| crystal | space group | theory | E_form [eV per atom] |
|---|---|---|---|
| In6TeSe2S3 | Cm | PBE+D3(BJ) | -0.49 |
| indium gallium nitride InGa2N3 | Cmc21, no. 36 | PET-OMat-S (machine-learned potential) | -0.32 |
| cerium zirconium oxide Ce2ZrO6 | P-3m1, no. 164 | DFT-PBE | -3.42 |
| Sn2PbSSe2 | P3m1, no. 156 | DFT (LDA) | -0.46 |